DFT results

orthorhombic In2Al2GaSb4As (space group Imm2, orthorhombic); HSE06 (remark: doubtful: it includes the strain energy of another functional's geometry); heat of formation: -0.27 eV per atom
CaCu2SiSe4 (space group I-42m); HSE06; minimum optical phonon frequency ω_min at the Γ point (imaginary modes negative): 42.77 cm⁻¹
trigonal Mg6Te5S (space group P31m, trigonal); PBEsol; static εr: 8.0
cubic HfTiMoZn (space group F-43m, cubic); r²SCAN; heat of formation: -0.13 eV per atom
BaTiN2 (space group I-42d); PBEsol; static εr: 22.4
hexagonal Fe3GaSb2 (space group P6/mmm, hexagonal); HSE06; DOS within ~0.4 eV of EF: 0.411 states/eV per atom; maximum atom-resolved spin moment: 3.070 Bohr magnetons
tetragonal AlYPd2 (space group P4/mmm, tetragonal); TM; volume: 17.3 Å³ per atom
beta-trigermanium tetranitride, under 5 GPa; r²SCANh; volume: 11.9 Å³ per atom
trigonal CaScCu2Si2 (space group P-3m1, trigonal); HSE06; heat of formation: -0.55 eV per atom
monoclinic BaAg2SnS2Se2 (space group C2, monoclinic); r²SCAN; minimum optical phonon frequency ω_min at the Γ point (imaginary modes negative): 39.88 cm⁻¹
orthorhombic Cs2SnBrCl3I2 (space group Fmm2, orthorhombic); PBEsol (remark: without LO-TO splitting); highest Γ-point phonon frequency: 273 cm⁻¹
trigonal NaGaS2 (space group P-3m1, trigonal); WC+SOC; hole eff. mass (directional harmonic avg.): 0.564 m0
tetragonal ScZn2Al (space group P4/mmm, tetragonal); PBEsol; Debye temperature derived from elastic moduli: 419.3 K
trigonal Mn2RuC6As6 (space group P-31m, trigonal); PBEsol; isotropic shear modulus μ (Hill approximation): 4.47 GPa; Hill-averaged Young's modulus: 12.55 GPa; single-crystal elastic constant C11: 37.71 GPa; single-crystal elastic constant C12: 23.88 GPa; single-crystal elastic constant C13: 15.36 GPa; single-crystal elastic constant C33: 23.25 GPa
rhombohedral HgZn5S4Te2 (space group R3, rhombohedral), under +4.5% shear between [11-20] and [0001]; PET-OMAD-S (machine-learned potential); minimum optical phonon frequency ω_min at the Γ point (imaginary modes negative): 41.23 cm⁻¹
orthorhombic BaCaAu4Si4 (space group Cmmm, orthorhombic); TM; heat of formation: -0.46 eV per atom
tetragonal dibarium nitride (space group P4/nmm, tetragonal), constrained to the Ba2O lattice; r²SCAN; DOS within ~0.2 eV of EF: 0.575 states/eV per atom
monoclinic SiGe5N8 (space group Cc, monoclinic); HSE12; computed bandgap energy: 4.90 eV
cubic GaCu3 (space group Pm-3m, cubic); HSEsol; computed bandgap energy: 0.00 eV
AgAlSnS4 (space group I-4), +0.8% biaxial strain in the (001) plane; TASK; computed bandgap energy: 2.62 eV
orthorhombic Ir6Zn3ZrAl2 (space group Immm, orthorhombic), biaxial ε∥ = -0.75%, (100) plane; HISS; volume: 13.8 Å³ per atom
tetragonal Ti3Ag4 (space group I4/mmm, tetragonal); PET-OMat-S (machine-learned potential); volume: 17.2 Å³ per atom
WPt2Al (space group P4/mmm), on the lattice of WRh2Al; PBEsol; DOS within ~0.2 eV of EF: 0.698 states/eV per atom; Fermi-surface average of vF: 4.040 10⁵ m/s
monoclinic Ca4YScTe6 (space group C2/m, monoclinic); PBEsol; bulk modulus B: 49 GPa
orthorhombic H5NCl2 (space group Imm2, orthorhombic), under 2 GPa; LDA; volume: 11.5 Å³ per atom
tetragonal La2InGa (space group P4/mmm, tetragonal); HSE06 (remark: without LO-TO splitting); highest Γ-point phonon frequency: 119 cm⁻¹
monoclinic Li2Al2Se3Te (space group C2, monoclinic); LDA; volume: 23.7 Å³ per atom
tetragonal Sn3Si7 (space group I-4m2, tetragonal), biaxial ε∥ = -0.5%, (001) plane; HSE06; volume: 23.8 Å³ per atom
orthorhombic Mg2Cd2S3Te (space group Cmmm, orthorhombic); AM05; minimum optical phonon frequency ω_min at the Γ point (imaginary modes negative): 43.25 cm⁻¹
tetragonal Cs4OI2 (space group I4/mmm, tetragonal); AM05; heat of formation: -1.60 eV per atom
Ti5Pt3 (space group P-4m2); EAM (force field); volume: 16.8 Å³ per atom
Pd2PtAl3 (space group P4/mmm); PBEsol; minimum optical phonon frequency ω_min at the Γ point (imaginary modes negative): 70.56 cm⁻¹